Simulation summary

| crystal | space group | system | functional | remark | result |
|---|---|---|---|---|---|
| BiGaO3 | P21/c | (001) surface, 7.5 Å film | HISS+SOC | doubtful: it includes the strain energy of another functional's geometry | surface energy 0.4 J/m² |
| Au3Hf2Rh (1 1 0) surface | P4mm, no. 99 | thickness t = 4.9 Å | HSE06 | doubtful: it includes the strain energy of another functional's geometry | surface energy 1.4 J/m² |
| Ag5Cu | P4/mmm, no. 123 | neutral silver interstitial (Ag_i), cell size N_atoms = 24 | r²SCAN+SOC | - | density of states within about 0.4 eV of the Fermi level 0.249 states/eV per atom |
| PbHg3Te4 | P-43m | Bi substituting for Pb, 1 in 4 | PBEsol | doubtful | substitution energy 0.4 eV |
| CuGeTa (0 0 1) surface | Pnma, no. 62 | thickness t = 11.1 Å | PBEsol | - | surface energy 2.2 J/m² |
| BiLi3O4 | I-43m, no. 217 | - | PBEsol0 | - | calculated band gap 3.6 eV |
| Ag2In9Sr3 | C2/m, no. 12 | neutral interstitial hydrogen atom (H_i), 28 atoms per supercell, pure elements as reference | LDA | doubtful: it includes the strain energy of another functional's geometry | defect formation energy 0.0 eV |
| CuRhSe4 (1 0 0) surface | P2/m, no. 10 | thickness t = 9.6 Å | r2SCAN | - | surface energy 0.5 J/m² |
| CuMoTi | P4/nmm, no. 129 | neutral copper-on-titanium antisite defect (Cu_Ti), 24 atoms per supercell, pure elements as reference | PBEsol | - | defect formation energy 1.3 eV |
| PRh4Si | R-3m, no. 166 | phosphorus-site arsenic (As_P), substitution level 1/4 | optB86b-vdW | - | density of states within about 0.4 eV of the Fermi level 0.573 states/eV per atom |
| GeHfNi (1 0 0) surface | Pnma, no. 62 | thickness t = 12.9 Å | r²SCAN+rVV10 | - | work function 4.7 eV |
| anti-K2NiF4-type Br2K4O (1 0 0) surface | - | thickness t = 5.1 Å | HSE06 | - | surface energy 0.2 J/m² |
| In3S2Se2 (1 1 0) surface | C2/m, no. 12 | thickness t = 14.8 Å | LDA | - | ionization potential 5.5 eV |
| Ir2Ni | Immm | (010) surface, 12.9 Å film | EV93 | - | density of states within about 0.2 eV of the Fermi level 1.301 states/eV per atom |
| Mg3Y2Sc | P4/mmm | - | PBEsol | - | volume 25 Å³ per atom |
| Ge2Pd7Sc (1 0 0) surface | I4/mmm, no. 139 | thickness t = 8.0 Å | PBEsol | - | calculated band gap 0.0 eV |